crystal, symmetry, system, theory, remark, result
Cu2SiS3, #44, "(010) face, 10.8 Å thick film", r²SCAN, -, surface energy σ 0.3 J m-2
Hf3Ge, #1, "neutral hafnium-site vacancy (next to 4 Ge), in the hafnium-rich limit, using a cell of 32 atoms", r2SCAN+SOC, doubtful: it includes the strain energy of another functional's geometry, formation energy 3.1 eV